DFT results

formula & symmetry & theory & net magnetization [μB per atom] \\
\hline
ScCoH6 & R-3m & r2SCAN & 0.00 \\
SbPo$_2$Te$_2$ & R-3m, #166 & rev-vdW-DF2 & 0.00 \\
CuScO$_2$ & P2/c, #13 & HSE06 & 0.00 \\
Hg$_2$GaCl$_5$ & P2/c, #13 & r²SCAN+rVV10 & 0.00 \\
RuInGa$_2$ & P-42$_1$m, #113 & r²SCAN+rVV10 & 0.00 \\
orthorhombic GeSe & - & HSEsol & 0.00 \\
GeSi$_8$ & P2$_1$/m, #11 & HSE06 & 0.00 \\
Ti$_3$Po$_2$O$_{10}$ & Pbcn, #60 & r2SCAN & 0.00 \\
SnGe3Si4 & I-42m & HSE06 & 0.00 \\
ScAsSe2S & P63/m & r²SCAN+rVV10 & 0.00 \\
Ag$_6$Sn$_7$Ge$_3$P$_{12}$ & R3, #146 & r2SCAN & 0.00 \\
Ni4GaO8 & I-4m2 & r2SCAN & 0.23 \\
AuSi$_2$AsP$_2$ & Cmc2$_1$, #36 & HSEsol & 0.00 \\
PtHfO$_4$ & P2/m, #10 & r2SCAN & 0.00 \\
PtSnS & Pca2$_1$, #29 & r2SCAN & 0.00 \\
Sc4TaNb3O16 & Pmm2 & r2SCAN & 0.00 \\
MnAl$_2$O$_4$ & P4$_1$22, #91 & r²SCAN+U & 0.00 \\
Ni2Al2Ge2O9 & P-3c1 & r²SCAN+U & 0.00 \\
CdZnNi$_2$Pt$_2$O$_8$ & C222$_1$, #20 & r²SCAN+U & 0.00 \\
RuIr$_3$In$_4$ & Im-3m, #229 & r²SCAN+rVV10 & 0.00 \\
Cs$_3$Bi$_2$V$_3$O$_{12}$ & P6$_3$, #173 & r2SCAN & 0.00 \\
Ba$_2$ZnS$_2$F$_2$ & P-4m2, #115 & HSE06 & 0.00 \\
CoNi$_4$Zn$_2$Si$_8$ & R-3m, #166 & r2SCAN & 0.00 \\
PdV2Se6 & C2/m & r²SCAN+rVV10 & 0.00 \\